First-principles data

Within HSE06 on r2SCAN geometries, a Ga atom (neighbours O at 1.81, 1.84, 1.89 and 1.91 Å; nearest metal Ga at 3.01 Å; 6.8 Å from the defect) at an O vacancy holding one H (charge 0; as H on metal; the missing O was bonded to 1 In and 2 Ga; nearest metals Ga at 1.6 Å, In at 2.1 Å, Ga at 2.4 Å, In at 3.5 Å and Zn at 3.5 Å) in InGaZnO4 in a low-density amorphous state at 5.53 g/cm³ (remark: not checked against measurements; a learned potential made the glass; this method's Ga and In couplings were 30 to 70% too small in two measured radicals; the isotropic part lacks core polarization; this form is never the stable one in HSE06) is found to have a ⁶⁹Ga isotropic hyperfine coupling constant of 34.7 MHz, a smallest-magnitude ⁶⁹Ga A-tensor principal value of 31.6 MHz, a principal ⁶⁹Ga HFCC (middle in magnitude) of 32.2 MHz and a principal ⁶⁹Ga hyperfine coupling constant of largest magnitude of 40.2 MHz. A Ga atom (neighbours O at 1.84, 1.84, 1.86 and 1.90 Å; nearest metal Ga at 3.16 Å; 4.13 Å from the defect) at an O vacancy (charge +1; the missing O was bonded to 4 Ga; nearest metals Ga at 1.7 Å, Ga at 2.1 Å, Ga at 2.2 Å, Ga at 2.3 Å and Ga at 3.3 Å) in amorphous Ga2O3 (a-Ga2O3) was studied in LAK on r2SCAN geometries (remark: not checked against measurements; a learned potential made the glass; the isotropic part lacks core polarization; this form is never the stable one in HSE06), where its ⁶⁹Ga isotropic hyperfine coupling constant equals 106 MHz, its smallest-magnitude ⁶⁹Ga A-tensor principal value equals 102 MHz, its principal ⁶⁹Ga HFCC (middle in magnitude) equals 102 MHz and its principal ⁶⁹Ga hyperfine coupling constant of largest magnitude equals 114 MHz. A Ga atom (neighbours O at 1.88, 1.92, 1.93, 1.96 and 2.04 Å; nearest metal Ga at 2.87 Å; 5.18 Å from the defect) at interstitial H (charge 0; as a hydroxyl; nearest metals Ga at 2.1 Å, Ga at 2.4 Å, In at 2.7 Å, Ga at 2.7 Å and Ga at 3.3 Å) in amorphous InGaO_x (In/Ga = 1/5) was studied in HSE06 on r2SCAN geometries (remark: not checked against measurements; a learned potential made the glass; this method's Ga and In couplings were 30 to 70% too small in two measured radicals; the isotropic part lacks core polarization; this form is never the stable one in HSE06), where its ⁶⁹Ga isotropic hyperfine coupling constant equals 79.5 MHz, its smallest-magnitude ⁶⁹Ga A-tensor principal value equals 76.4 MHz, its principal ⁶⁹Ga HFCC (middle in magnitude) equals 76.7 MHz and its principal ⁶⁹Ga hyperfine coupling constant of largest magnitude equals 85.3 MHz. Within r²SCAN, a Ga atom (neighbours O at 1.81, 1.87, 1.90 and 1.92 Å; nearest metal Ga at 3.08 Å; 4.01 Å from the defect) at an O vacancy (charge +1; the missing O was bonded to 3 Ga; nearest metals Ga at 1.8 Å, Ga at 1.9 Å, Ga at 2.9 Å, Zn at 3.7 Å and Ga at 3.7 Å) in amorphous GaZnO_x (Ga/Zn = 5/1) (remark: not checked against measurements; a learned potential made the glass; this method's Ga and In couplings were 30 to 70% too small in two measured radicals; the isotropic part lacks core polarization; this form is never the stable one in HSE06) is found to have a ⁶⁹Ga isotropic hyperfine coupling constant of 247 MHz, a smallest-magnitude ⁶⁹Ga A-tensor principal value of 241 MHz, a principal ⁶⁹Ga HFCC (middle in magnitude) of 241 MHz and a principal ⁶⁹Ga hyperfine coupling constant of largest magnitude of 260 MHz. A Ga atom (neighbours O at 1.80, 1.83 and 1.89 Å; nearest metal Ga at 3.17 Å; 1.89 Å from the defect) with the most spin in its sphere at an O vacancy (charge +1; the missing O was bonded to 2 Ga and 1 Zn; nearest metals Ga at 1.9 Å, Zn at 2.0 Å, Ga at 2.2 Å, Ga at 3.7 Å and Zn at 3.9 Å) in amorphous indium gallium zinc oxide with an atomic ratio of In:Ga:Zn = 1:3:2 was studied in HSE06 on r2SCAN geometries (remark: not checked against measurements; a learned potential made the glass; this method's Ga and In couplings were 30 to 70% too small in two measured radicals; the isotropic part lacks core polarization; this form is never the stable one in HSE06), where its ⁶⁹Ga isotropic hyperfine coupling constant equals 879 MHz, its smallest-magnitude ⁶⁹Ga A-tensor principal value equals 827 MHz, its principal ⁶⁹Ga HFCC (middle in magnitude) equals 828 MHz and its principal ⁶⁹Ga hyperfine coupling constant of largest magnitude equals 983 MHz.